DFT results

Q: What does r²SCAN+rVV10 on r²SCAN geometries give for the recoil ejection of N from the surface of AlN(10-10) surface without adsorbates (kick 50° from the outward normal at a random open azimuth to the N atom, which has 3 N-Al bonds to the surface and is outermost, 0.93 nm² cell at 0 K) (remark: not checked against measurements)?
A: The single-point removal energy of neutral N with no geometry optimization is 9.05 eV.

Q: What does optB86b-vdW on r²SCAN geometries give for aluminum diffusion via vacancies in ZrN in Fm-3m, No. 225 (substitutional on the N site, paired with V_N) (remark: the same calculation in r2SCAN missed its lab check)?
A: The extrinsic diffusion activation energy (fixed vacancy concentration) is 2.32 eV.

Q: What does PW6B95-D3(BJ)//ωB97X-D3(BJ) give for the gas-phase reaction Hf(N(CH3)2)3Cp + Si(OH)(NH2)3 → Hf(OSi(NH2)3)(N(CH3)2)3 + CpH (second reactant: a molecular model of a silanol on nitride; surface modeled: silicon nitride) (remark: not checked against measurements; another of the model's groups binds in the highest saddle, which may lie too low)?
A: The ΔH‡ (298 K, singlet path, vs. separated reactants) is 18.6 kJ/mol.

Task: estimate the optB88-vdW//rev-vdW-DF2 result for Si-terminated IrSi(011) bearing a NH2 adlayer (axes b < a < c) (surface cell area 1.57 nm²) (remark: not checked against measurements).
Answer: average formation energy per adsorbate at a coverage of 0.6 nm⁻², relative to gas-phase NH3 and H2 -0.95 eV, average formation energy per adsorbate at a coverage of 2.5 nm⁻², relative to gas-phase NH3 and H2 -0.88 eV and average formation energy per adsorbate at a coverage of 5.1 nm⁻², relative to gas-phase NH3 and H2 -0.89 eV

Task: estimate the HSE06 on r²SCAN+rVV10 geometries result for Gd-doped polar orthorhombic ZrO2 (Pca2₁) with Gd on 6.25% of cation sites and charge-compensating vacancies on 1.56% of O sites (ε = 0% (biaxial), (001) film, Zr30Gd2O63 SQS supercell, uniform P reversal, oxygen moving across the cation planes via a Pbcm structure) (remark: 4f levels left out).
Answer: calculated E_gap (at the transition state) 4.6 eV

Task: estimate the rev-vdW-DF2//r²SCAN+rVV10 result for the reaction [C11H19O2]* + Hf(NMe2)4 → NMe2* + [C11H19O2]Hf(NMe2)3* (Hf(NMe2)4 = tetrakis(dimethylamido)hafnium) at a full inhibitor layer of 2,2,6,6-tetramethyl-3,5-heptanedione (enol) (bound by Hthd + OH* → C11H19O2* + H2O; 1.4 per nm²), less one molecule per cell, on non-crystalline SiO2 with 4.1 surface OH groups per square nanometer (1.45 nm² supercell) (remark: not checked against measurements; from a constrained structure, not a true saddle; one patch of a glass that a learned potential made; the slab has a lower form).
Answer: transition-state energy referenced to the reactants at infinite separation 1.12 eV and ΔE‡ (from the adsorbed state) 2.07 eV

Task: estimate the r²SCAN-D4//ωB97X-D3(BJ) result for the gas-phase dissociative electron attachment e⁻ + MoOCl(OEt) → MoOCl + OEt⁻ (remark: not checked against measurements).
Answer: thermochemical onset at 0 K 2.52 eV

Task: estimate the LDA on r²SCAN+rVV10 geometries result for a free-standing (111) film of 5 cation layers cut from polar orthorhombic (Pca21) ZrO2 (polar axis c, in-plane lattice relaxed, with areas as cut, with 1 × (OH⁻ added on the positive face and H⁺ added on the negative face) per 46 Å² cell) (remark: not checked against measurements; sensitive to the arrangement of H).
Answer: vacuum level step across the film (positive-polarization side minus negative-polarization side) -0.03 eV

Task: estimate the r²SCAN ΔSCF on r²SCAN+rVV10 geometries result for an O atom (bonded to 2 Si and Ti of the surface) of reacted NO (split into N (on Si and Ti) and O (on Si and Ti)) on clean C54-TiSi2(001) (adsorbate coverage of 0.64 per nm²) (remark: its lab check passed, but had no case like this; the thin slab distorts; the surface is metastable, as it has a lower form; other products may be lower).
Answer: EB(O 1s) (EF = 0, calibrated to one experimental line) 531.50 eV

Task: estimate the r²SCAN result for Si at the Σ11 (113)[1-10] symmetric tilt grain boundary in bcc Mo (one solute atom per 0.99 nm²) (remark: not checked against measurements).
Answer: solute segregation energy at the fracture surface, lowest-energy site of both surfaces, relative to a substitutional site in bulk Mo (negative means attraction to the surface) -1.67 eV

Q: What does LAK on r²SCAN geometries give for an In atom (neighbours O at 2.09, 2.09, 2.21 and 2.27 Å; nearest metal In at 3.10 Å; 1.9 Å from the defect) with the most spin in its sphere at an O vacancy (charge +1; the missing O was bonded to 2 In and 1 Zn; nearest metals In at 1.9 Å, In at 2.2 Å, Zn at 2.5 Å, Ga at 3.4 Å and Ga at 3.6 Å) in InGaZnO4 (amorphous) (remark: a learned potential made the glass; this form is never the stable one in HSE06)?
A: The s contribution to the local spin moment in the PAW sphere is 0.124 electrons, the spin-up minus spin-down p occupancy of the atom's PAW sphere is 0.078 electrons and the on-site d spin population (PAW sphere) is -0.001 electrons.

Task: estimate the B3LYP-D4/C-PCM with no outer waters result for [Al(H2NSO3)(H2O)5]²⁺(aq) (octahedral, singlet, ligand bound by 1 sulfuryl O; ligand, in any protonation state: sulfamate).
Answer: bond length from Al to the ligand's sulfuryl O 1.878 Å, shortest bond distance between aluminum and an aqua ligand 1.906 Å and maximum Al–O distance to coordinated water 1.918 Å